Computed values

At the VASP (PBEsol) level, ZnTe doped to 10^15.87 cm⁻³ with lithium and grown at 1000 °C with the anion chemical potential a fraction 0.95 of the way from the anion-poor to the anion-rich limit (remark: in holes, at the solubility limit) shows a doping limit in cm⁻³ (log10) of 20.43.
At the VASP (PBEsol with hybrid band edges) level, a solid solution of 35 mol% AlAs in GaAs, Be-doped at a level of 10^19 cm⁻³, after growth at 875 °C with anion share 0.3 (remark: in holes, at the solubility limit) shows a doping limit in cm⁻³ (log10) of 19.32.
According to HSE06 defect energies in mass action, the 4H polytype of SiC containing 10^18.3 Al dopant atoms/cm³ after 1700 °C growth in a 10^−1 bar hydrogen ambient with anion share 1 followed by annealing at 1200 °C (remark: hydrogen from H2 or its compound with the anion, whichever gives it the lower chemical potential; in holes, at the solubility limit) has a doping limit in cm⁻³ (log10) of 18.47.
According to HSE (25% exact exchange, 33% in cubic BN) defect energies in mass action, a solid solution of 15 mol% BP in BAs, Be-doped at a level of 10^18.82 cm⁻³, after growth at 900 °C with anion share 0.33 (remark: in holes, at the solubility limit) has a doping limit in cm⁻³ (log10) of 18.96.
According to HSE (33% exact exchange) defect energies in mass action, SnS, doped with 10^19.6 cm⁻³ Li, grown at 450 °C with anion share 1 (remark: in holes, at the solubility limit) has a doping limit in cm⁻³ (log10) of 19.83.
At the DFT code (r2SCAN) level, WS2, doped with 10^18 cm⁻³ Ta, grown at 650 °C with anion share 0.3 (remark: in holes, at the solubility limit) shows a doping limit in cm⁻³ (log10) of 20.48.
According to VASP (PBEsol with hybrid band edges), GaSb grown in a hydrogen ambient (10^−3 bar, 625 °C, anion share 1) with Zn at a doping level of 10^18.85 cm⁻³ and given a post-growth anneal at 500 °C (remark: in holes, at the solubility limit) has a doping limit in cm⁻³ (log10) of 20.43.
According to VASP (PBEsol), ZnTe doped to 10^19.9 cm⁻³ with arsenic and grown at 700 °C with the anion chemical potential a fraction 0.3 of the way from the anion-poor to the anion-rich limit (remark: in holes, at the solubility limit) has a doping limit in cm⁻³ (log10) of 20.08.
According to our DFT code (r2SCAN), 1100 °C-grown Si with 10^19/cm³ Al doping (remark: in holes, at the solubility limit) has a doping limit in cm⁻³ (log10) of 19.75.
At the VASP (PBEsol) level, Cu2O doped to 10^19.6 cm⁻³ with zinc and grown at 550 °C with the anion chemical potential a fraction 1 of the way from the anion-poor to the anion-rich limit (remark: in holes, at the solubility limit) shows a doping limit in cm⁻³ (log10) of 19.87.
At the DFT code (r2SCAN) level, 4H-SiC, doped with 10^20.35 cm⁻³ Al, grown at 2200 °C with anion share 1 (remark: in holes, at the solubility limit) shows a doping limit in cm⁻³ (log10) of 20.65.
At the VASP (PBEsol with hybrid band edges) level, GaSb grown in a hydrogen ambient (10^−3 bar, 520 °C, anion share 0) with Ge at a doping level of 10^19.1 cm⁻³ and given a post-growth anneal at 350 °C (remark: in holes, at the solubility limit) shows a doping limit in cm⁻³ (log10) of 20.16.
According to our DFT code (r2SCAN), 400 °C-annealed MgTe with a CdTe content of 10% and phosphorus doping of 10^20 cm⁻³ (growth conditions: 1000 °C, anion share 0.5, 10^0 bar hydrogen) (remark: in holes, at the solubility limit) has a doping limit in cm⁻³ (log10) of 17.55.
According to our DFT code (r2SCAN), BAs grown in a hydrogen ambient (10^−1 bar, 900 °C, anion share 0.5) with Be at a doping level of 10^19.6 cm⁻³ and given a post-growth anneal at 700 °C (remark: in holes, at the solubility limit) has a doping limit in cm⁻³ (log10) of 19.52.
According to VASP (PBEsol with hybrid band edges), SnS doped to 10^18.75 cm⁻³ with thallium and grown at 300 °C with the anion chemical potential a fraction 1 of the way from the anion-poor to the anion-rich limit (remark: in holes, at the solubility limit) has a doping limit in cm⁻³ (log10) of 19.97.
At the DFT code (r2SCAN) level, the 4H polytype of SiC containing 10^18.4 Al atoms/cm³ and 10^17.2 Sn atoms/cm³ as dopants after growth at 2200 °C in a 10^−1 bar hydrogen ambient with anion share 1 (remark: hydrogen from H2 or its compound with the anion, whichever gives it the lower chemical potential; in holes, at the solubility limit) shows a doping limit in cm⁻³ (log10) of 20.65.
At the VASP (PBEsol with hybrid band edges) level, WSe2 doped to 10^20.65 cm⁻³ with tantalum and grown at 1000 °C with the anion chemical potential a fraction 0.6 of the way from the anion-poor to the anion-rich limit (remark: in holes, at the solubility limit) shows a doping limit in cm⁻³ (log10) of 20.76.
At the DFT code (r2SCAN) level, GaAs doped to 10^19.5 cm⁻³ with beryllium and grown at 550 °C with the anion chemical potential a fraction 0.3 of the way from the anion-poor to the anion-rich limit (remark: in holes, at the solubility limit) shows a doping limit in cm⁻³ (log10) of 19.85.
At the DFT code (r2SCAN) level, Si, doped with 10^19.15 cm⁻³ Ga, grown at 700 °C with 10^−3.5 bar of hydrogen, annealed at 400 °C (remark: in holes, at the solubility limit) shows a doping limit in cm⁻³ (log10) of 19.67.
According to our DFT code (r2SCAN), ZnSe doped to 10^19 cm⁻³ with lithium and grown at 1000 °C with the anion chemical potential a fraction 1 of the way from the anion-poor to the anion-rich limit (remark: in holes, at the solubility limit) has a doping limit in cm⁻³ (log10) of 20.19.
According to VASP (PBEsol with hybrid band edges), SnSe, doped with 10^17.5 cm⁻³ Na, grown at 350 °C with anion share 1 (remark: in holes, at the solubility limit) has a doping limit in cm⁻³ (log10) of 19.62.
According to VASP (PBEsol with hybrid band edges), InSe doped to 10^18.1 cm⁻³ with phosphorus and grown at 650 °C with the anion chemical potential a fraction 1 of the way from the anion-poor to the anion-rich limit (remark: in holes, at the solubility limit) has a doping limit in cm⁻³ (log10) of 1.273.
According to VASP (PBEsol with hybrid band edges), CuAlO2, doped with 10^15.7 cm⁻³ Mg and 10^16 cm⁻³ Ag, grown at 1100 °C with anion share 0.2 and copper share 0.9 (remark: in holes, at the solubility limit) has a doping limit in cm⁻³ (log10) of 17.48.
At the VASP (PBEsol) level, GeSi alloy (Si fraction: 50%, dopant: Ga, doping level: 10^17.9/cm³, growth temperature: 750 °C) (remark: in holes, at the solubility limit) shows a doping limit in cm⁻³ (log10) of 20.52.